Crystal	Space group	Case	Method	Result
ilmenite-type ZnGeO3	R-3	temperature: 300, grain: 20, mass of: Zn, mass: 24.3	Boltzmann equation in r2SCAN, with Zn's mass set to 24.3	Tr(κ_ph)/3 at room temperature from the phonon Boltzmann equation at the r2SCAN level, with one atomic species assigned a different mass 12.29 W/(m K); r2SCAN Boltzmann-transport lattice thermal conductivity κ_l along the best-conducting direction at room temperature after mass substitution on one element 13.97 W/(m K); smallest principal component of the lattice thermal conductivity tensor at room temperature from the Boltzmann transport equation with r²SCAN and a modified mass for one element 8.95 W/(m K); lattice thermal conductivity anisotropy κ_max/κ_min at room temperature with one element's mass changed (BTE, r2SCAN) 1.56; isotopically pure average lattice thermal conductivity at room temperature (r2SCAN, BTE, one element's mass changed) 12.49 W/(m K); average frequency-normalised phonon broadening at room temperature from Boltzmann transport in r2SCAN with a modified mass for one element 1.70 %
HgGa4As4S	#82	temperature: 300, grain: 20, mass of: Hg, mass: 69.7	Boltzmann equation in r2SCAN+rVV10, with Hg's mass set to 69.7	share of κ_lat due to interband phonon tunnelling at room temperature (r2SCAN, Boltzmann equation, mass substitution on one element) 2.68 %; four-phonon scattering fraction for heat-carrying modes at room temperature from the Boltzmann transport equation with r2SCAN and an altered atomic mass for one element 13.3 %; mean free path above which phonons carry half of the heat at room temperature (Boltzmann transport equation, r²SCAN, altered mass for one element) 152.3 nm; κ_ph,a (300 K, r2SCAN BTE, modified mass for one atomic species) 5.75 W/(m K); κ_L along b at room temperature (r2SCAN, phonon BTE, modified mass for one element) 5.75 W/(m K); κ_L along c at room temperature (r2SCAN BTE, mass of one atomic species changed) 5.93 W/(m K)
Co2Ge3O8	Pmn21	-	r2SCAN+U	formation enthalpy -1.72 eV per atom
CuAu-ordered InGaP2	#115	-	BSE on r2SCAN	P K-edge linear dichroism 0.06 Mb; energy of the first P K-edge peak below the conduction band minimum (BSE) -0.9 eV